Calculated properties

Calculations on AuMgBa$_2$ in P3m1, trigonal with PBEsol yield a softest optical mode frequency at q = 0 (negative if unstable) of 39.01 cm⁻¹, a ρ$_{ph}$(300 K) in the ab plane of 87.83 μΩ cm, a c-axis ρ$_e$-ph at 300 K of 102.6 μΩ cm, a λ$_e$-ph of 0.532 and an electronic mean free path ℓ at 300 K of 2.800 nm.

With r²SCAN, we obtain for NiCo$_2$Ti in P4/mmm, tetragonal (remark: doubtful) a softest optical mode frequency at q = 0 (negative if unstable) of 204.2 cm⁻¹.

With r²SCAN, we obtain for GeSnO$_3$ in R$\bar{3}$c, rhombohedral a softest optical mode frequency at q = 0 (negative if unstable) of -116.6 cm⁻¹, an average electronic part of the relative permittivity of 6.100, a long-wavelength index of refraction (isotropic average) of 2.470 and a birefringence (n$_e$ − n$_o$) of -0.069.

Calculations on TiRhAl4 in Cmmm with HSE06 yield a softest optical mode frequency at q = 0 (negative if unstable) of -60.86 cm⁻¹.

With PET-OMat-S (machine-learned potential), we obtain for AgRuNb$_2$ in P4/mmm, tetragonal (at the lattice parameters of Nb$_2$RuNi) a softest optical mode frequency at q = 0 (negative if unstable) of 162.4 cm⁻¹.

Calculations on ZnRhIrTa in I$\bar{4}$m2, tetragonal (+1.5% strain along [001], no Poisson relaxation) with PBEsol yield a softest optical mode frequency at q = 0 (negative if unstable) of 125.7 cm⁻¹.

With HSE06+D3(BJ), we obtain for VTiZrS$_6$ in P3m1, trigonal a softest optical mode frequency at q = 0 (negative if unstable) of 38.61 cm⁻¹.

Calculations on LaHCl2 in R3m with PET-MAD-S 1.6+D3(BJ) (machine-learned potential) yield a softest optical mode frequency at q = 0 (negative if unstable) of 143.1 cm⁻¹.

With r²SCAN, we obtain for In$_4$ZnN$_4$S in R3m, rhombohedral (+2% equibiaxial strain in (0001), other strain components zero) a softest optical mode frequency at q = 0 (negative if unstable) of 45.58 cm⁻¹.

Calculations on AgAuTa in P4/nmm, tetragonal with PET-OMat-S (machine-learned potential) yield a softest optical mode frequency at q = 0 (negative if unstable) of 26.13 cm⁻¹.

Calculations on Fe2Co in I4/mmm with HISS yield a softest optical mode frequency at q = 0 (negative if unstable) of 252.5 cm⁻¹.

Calculations on PdV in Pmma, orthorhombic (-0.75% uniaxial deformation along [100]) with r²SCAN yield a softest optical mode frequency at q = 0 (negative if unstable) of 55.44 cm⁻¹.

Calculations on AlGa$_3$La in I4mm, tetragonal with PBEsol yield a softest optical mode frequency at q = 0 (negative if unstable) of 59.01 cm⁻¹, a ρ$_{ph}$(300 K) in the ab plane of 19.84 μΩ cm, a c-axis ρ$_e$-ph at 300 K of 57.12 μΩ cm, a λ$_e$-ph of 0.505 and an electronic mean free path ℓ at 300 K of 6.836 nm.

Calculations on plattnerite (plumbic oxide) (-0.75% uniaxial deformation along [100]) with MACE-MPA-0 (machine-learned potential) yield a softest optical mode frequency at q = 0 (negative if unstable) of 65.80 cm⁻¹.

With SevenNet-l3i5 (machine-learned potential), we obtain for GaInFeMn in Pmmm, orthorhombic (remark: doubtful: it relaxed to a cell whose proportions differ from the given one's by over 8%) a softest optical mode frequency at q = 0 (negative if unstable) of 66.39 cm⁻¹.

With r²SCAN, we obtain for ScYO2 in R-3m (on the lattice of LaYO2) a softest optical mode frequency at q = 0 (negative if unstable) of -204.9 cm⁻¹.